Calculated properties

amorphous Si$_3$N$_4$ with surface densities of 4.3 NH$_2$ and 4.3 NH per nm², 1,2,4-triazole adsorbed, supercell area of 1.16 nm² / transition-state theory on optB88-vdW//r²SCAN+rVV10 (remark: not checked against measurements; one patch of a glass that a learned potential made; the slab has a lower form) / Arrhenius activation energy of molecular desorption (250 °C): 1.03 eV / log10 of the rate constant of molecular desorption in s⁻¹ (150 °C): 4.8 / log10 of the rate constant of molecular desorption in s⁻¹ (250 °C): 7.2 / log10 of the rate constant of molecular desorption in s⁻¹ (350 °C): 8.8 / log10 of the rate constant of molecular desorption in s⁻¹ (450 °C): 9.9
zinc-blende GaP (F-43m), V on Ga's site, neutral, 2 unpaired electrons, 1e20 defects/cm³ / HSE06 (partly with r²SCAN force constants) + T-matrix and Boltzmann transport (remark: the same calculation in r2SCAN missed its lab check; leaves out scattering by the defect's spin or reorientation; from a small supercell, whose images affect the defect strongly) / reduction of the lattice thermal conductivity at 300 K: 38 % / added thermal resistivity at 300 K: 5.5 m K/kW
free-standing ZrO$_2$ slab (parent phase: polar orthorhombic Pca21, orientation: (111), cation layers: 4), polarization along c, 1 F⁻ adsorbed on the positive surface and 1 O replaced by F on the negative surface per 46 Å² cell / r²SCAN+rVV10 (remark: not checked against measurements; the k-mesh can miss a band edge) / electron affinity (from the bulk band edge, polarization's positive face): 3.16 eV / electron affinity (from the bulk band edge, polarization's negative face): 2.86 eV
interstitial H in amorphous In2O3, 180-atom sample no. 6 / r²SCAN (remark: a learned potential made the glass; the activation energy is too high, to judge by measurements) / long-range migration barrier from the deepest site (charge +1): 1.46 eV
bare Ru(0001), reaction C2F3O2* → C2F3O* + O* at a full inhibitor layer of CF3COOH (bound by CF3COOH → C2O2F3* + ½ H2; 6.3 per nm²), 1.57 nm² cell / r²SCAN+rVV10 / C-O distance at the transition state (a bond that the reaction breaks): 1.70 Å / lower bound on the transition state's imaginary frequency: 418 cm-1
tetragonal (P42/nmc) HfO$_2$ with Si on 12.5% of the cation sites, the dopants occupying adjacent cation planes in turn, normal to the c axis of the polar phase, unstrained Hf$_{28}$Si$_4$O$_{64}$ supercell / r²SCAN+rVV10 (remark: the tetragonal cell is distorted, and is tetragonal only on average) / mean Bader charge of Si: 3.31 e / mean Bader charge of Hf: 2.74 e / mean Bader charge of O: -1.41 e
Sn_In with added H near the a-Al$_2$O$_3$/a-In$_3$GaZn$_2$O$_8$ interface, in the amorphous Al$_2$O$_3$, 0.0 Å away from interface 1 / HSE06 (remark: one site in one model; one charge is only metastable; the glass itself may hold the carrier; this method missed its lab check) / transition level above valence band of amorphous In3GaZn2O8 (+2/0): 2.91 eV / transition level above valence band of amorphous In3GaZn2O8 (+1/0): 2.33 eV
amorphous InGaZnO4 of low density (5.24 g/cm³), O atom (bonded to 1 In, 1 Ga and 1 Zn; to 2 In and 1 Ga without the defect; 3.21 Å from the defect) at interstitial H (charge -1; as a hydroxyl; nearest metals Zn at 2.4 Å, Zn at 2.5 Å, Zn at 2.6 Å, In at 3.1 Å and Ga at 3.3 Å) / r²SCAN (remark: not checked against measurements; a learned potential made the glass; metals trap two of the electrons, and in HSE06 such forms are almost never as stable as charge +1; includes a lasting rearrangement of the glass; without the cell's charged background, about 0.2 eV higher per unit of positive charge; with the core hole its sign may differ) / initial-state O 1s binding-energy shift (relative to its element's mean in the defect-free film): -0.89 eV / initial-state O 1s binding-energy shift (relative to the same atom without the defect): -0.54 eV
the aqueous cleavage of the Si-Si bond of Si(OH)3-SiH3 (a cluster model of silicon) by HF, 6 further explicit waters, etchant at 1 mol/L, associative path / r²SCAN-D4/SMD//B3LYP-D4 (remark: this method missed its lab check) / Gibbs energy of the reactant complex relative to the separated reactants (25 °C): 11.0 kJ/mol / Gibbs energy of the first transition state relative to the separated reactants (Si-F forms, 25 °C): 47.2 kJ/mol / Gibbs energy of the intermediate relative to the separated reactants (adduct, 25 °C): 40.6 kJ/mol / Gibbs energy of the second transition state relative to the separated reactants (Si-Si breaks and H transfer, 25 °C): 68.4 kJ/mol / Gibbs energy of the product complex relative to the separated reactants (25 °C): -110.4 kJ/mol
rutile TiO$_2$–GeO$_2$ with (100) superlattice ordering, 2 and 1 cation planes in turn, stress-free, space group Pnnm / PBEsol (remark: not checked against measurements) / calculated band gap: 1.65 eV
monoclinic P21/c HfO$_2$ co-doped with Al (6.25%) and Ta (6.25%) on the cation sublattice, Hf$_{28}$Al$_2$Ta$_2$O$_{64}$ SQS supercell, one configuration, matched to the polar phase's (001) plane at 0% biaxial strain, own lowest-energy orientation / LDA (remark: not checked against measurements) / shortest edge of the pseudocubic cell: 4.941 Å / middle edge of the pseudocubic cell: 5.178 Å / longest edge of the pseudocubic cell: 5.181 Å
*CHNH$_2$ → *NH$_2$ + *CH on the Si-terminated (112) facet of tetragonal-phase MoSi$_2$ / r²SCAN+rVV10//rev-vdW-DF2 (remark: not checked against measurements; the surface itself rearranges) / reaction energy (each species adsorbed separately): -1.57 eV
clean TiN (100) facet, reaction WF6 → WF5* + F*, supercell area of 1.16 nm² / rev-vdW-DF2//r²SCAN+rVV10 (remark: r2SCAN+rVV10 missed its lab check on barriers; the path was followed in a higher electronic state) / activation barrier (from the adsorbed state): 0.58 eV / transition-state energy (relative to the separated reactants): -2.36 eV
(101) surface of α-cristobalite SiO$_2$ with 4.9 Q³ silanols/nm², band of the O-H stretch of OH bonded to Si (2 modes per cell) at the reacting site before the step O-H* + SiMe2(NMe2)2 → O-SiMe(NMe2)2* + CH4, simulation cell of 1.6 nm² / r²SCAN+rVV10 (remark: not checked against measurements) / infrared intensity (per cell, field normal to the surface): 8.3 km/mol
bare W(110), reaction SiMe(NMe2)3 → SiMe(NMe2)2* + NMe2* (SiMe(NMe2)3 = tris(dimethylamino)(methyl)silane), 1.13 nm² cell / rev-vdW-DF2//r²SCAN+rVV10 (remark: not checked against measurements) / reaction energy (from the separated reactants to the adsorbed products, with the surface annealed): -3.42 eV
elementary step SiH$_3$* → SiH$_2$* + H* at the Co/Si-terminated (100) surface of CoSi / rev-vdW-DF2 (remark: not checked against measurements) / reaction energy (each species adsorbed separately): 0.04 eV